Simulation summary

According to HSE06 (relaxed in HSE06), interstitial H in amorphous SnO2 (mean over sites) (remark: a learned potential made the glass; not checked against measurements; only 4 of 18 sites gave a value; in r2SCAN it would probably ionise first at some sites; a larger cell would probably lower r2SCAN's barrier at some sites) has a lowest single-hop barrier (charge -1, from H on metal to a hydroxyl) of 0.73 eV.
At the DD-PBE0 level, a-In-Ga-Sn-O (In:Ga:Sn = 4:1:1) containing an H_i defect (mean across sites) (remark: a learned potential made the glass; not checked against measurements; in r2SCAN it would probably ionise first at most sites) shows a lowest single-hop barrier (charge -1, H moves among the metals) of 0.84 eV.
At the HSE06 level, interstitial fluorine in amorphous indium zinc oxide (In:Zn = 5:1) (mean over 3 sites with 2 In around the defect's anion) (remark: a learned potential made the glass; not checked against measurements; a lower hop is often missed; one hop doesn't show how mobile it is) shows a lowest single-hop barrier (charge -1, F moves to another place) of 1.15 eV.
At the r2SCAN level, interstitial hydrogen in amorphous indium titanium oxide (In:Ti = 5:1) (mean across sites) (remark: a learned potential made the glass; not checked against measurements; in r2SCAN it would probably ionise first at some sites) shows a lowest single-hop barrier (charge -1, H moves among the metals) of 0.65 eV.